DFT results

According to r2SCAN, IrVSi2 (Pmc2_1) (-3% biaxial strain in the (001) plane, other dimensions held) has a density of states N(E) averaged over approximately EF ± 0.2 eV of 0.406 states/eV per atom and an average in-plane stress (tensile positive) of -18.06 GPa. According to LDA, IrCu2Al6 (P2/m) has a density of states N(E) averaged over approximately EF ± 0.2 eV of 0.333 states/eV per atom. According to LDA, IrCu5MoW (Amm2) has a density of states N(E) averaged over approximately EF ± 0.2 eV of 0.641 states/eV per atom. According to PBEsol, Ag (R-3m) has a density of states N(E) averaged over approximately EF ± 0.2 eV of 0.278 states/eV per atom and a mean Fermi velocity ⟨vF⟩ of 12.93 10⁵ m/s. According to PW91, Co2PI (P-6m2) (on the lattice of Fe2PI) has a density of states N(E) averaged over approximately EF ± 0.2 eV of 1.400 states/eV per atom, a mean Fermi velocity ⟨vF⟩ of 1.687 10⁵ m/s, a spin polarisation near the Fermi level of -62.77 % and a largest atomic spin magnetic moment of 0.822 μ_B. At the PBE level, YP (Fm-3m) shows a density of states N(E) averaged over approximately EF ± 0.2 eV of 0.105 states/eV per atom, a GH of 59.37 GPa, a Young's modulus (Voigt–Reuss–Hill average) of 144.7 GPa, a second-order elastic constant C11 of 200.1 GPa, a second-order elastic constant C12 of 28.34 GPa and a second-order elastic constant C44 of 46.19 GPa. According to PBEsol, Co4YLu (F-43m) (spins ferromagnetic) has a density of states N(E) averaged over approximately EF ± 0.2 eV of 1.207 states/eV per atom, a spin polarisation near the Fermi level of -68.93 % and a largest atomic spin magnetic moment of 1.142 μ_B. According to PBEsol, NiCoMo2Si2 (R-3m) has a density of states N(E) averaged over approximately EF ± 0.2 eV of 0.665 states/eV per atom.